| compound | case | functional | remark | solute segregation energy to the energetically preferred site from a substitutional site in bulk RhAl (negative if bound) [eV] |
|---|---|---|---|---|
| Zr substituting for Al at the Σ3 (112)[1-10] symmetric tilt grain boundary in CsCl-type RhAl | one solute atom per 0.87 nm² | RPBE | not checked against measurements | -0.56 |